{"compound": "Ni2Pt3Mn5", "space_group": "P4/mmm", "method": "DFT-PBEsol", "DOS within ~0.2 eV of EF [states/eV per atom]": 0.644, "spin polarisation near the Fermi level [%]": -29.83, "maximum atom-resolved spin moment [Bohr magnetons]": 3.720}
{"compound": "V2La2O9", "space_group": "C2/m", "system": "at p = 7.5 GPa", "method": "DFT-PBEsol", "a-axis length [Å]": 14.61, "b [Å]": 3.676, "lattice constant c [Å]": 6.214, "mass density [g/cc]": 5.394, "average nearest-neighbor distance ⟨dNN⟩ [Å]": 1.896, "minimum first-shell distance around La [Å]": 2.250}
{"compound": "zinc silicon nitride", "space_group": "R-3m", "method": "HSE06@PBE", "calculated bandgap energy [eV]": 3.4}
{"compound": "GaInNAs", "space_group": "P3m1", "method": "PET-MAD-S 1.6+D3(BJ) (machine-learned potential)", "V/N [Å^3/atom]": 19}
{"compound": "TaTiN2", "space_group": "P-3m1", "method": "DFT-PBE", "elastic modulus C13 [GPa]": 160.7, "elastic modulus C33 [GPa]": 666.7, "elastic modulus C44 [GPa]": 192.5, "ν (Hill average)": 0.220, "polycrystalline longitudinal sound velocity [km s⁻¹]": 7.360, "transverse sound velocity vt of the polycrystalline aggregate [km s⁻¹]": 4.411}
{"compound": "YGaN2", "space_group": "P-4m2", "method": "DFT-PBE", "mass density [g/cc]": 5.182, "average nearest-neighbor distance ⟨dNN⟩ [Å]": 2.091, "a-axis length [Å]": 3.500, "lattice constant c [Å]": 4.882, "mean bond length between the Y site and its 4 nearest neighbours [Å]": 2.232}
{"compound": "LaScSi2O7", "space_group": "C2", "system": "at 12 GPa", "method": "PBE0", "calculated bandgap energy [eV]": 7.6}
{"compound": "InYN2", "space_group": "P2_1/m", "system": "+1.5% isotropic strain within the (010) plane", "method": "DFT-r2SCAN", "largest N–ligand distance in the first coordination shell [Å]": 2.526, "εzz (z normal to the (010) plane) [%]": -1.065}